Formula; Space group; Functional; Calculated band-gap energy [eV]
SrCuInS₃ (strontium copper indium sulfide); Cmcm; DFT-HSE06; 1.58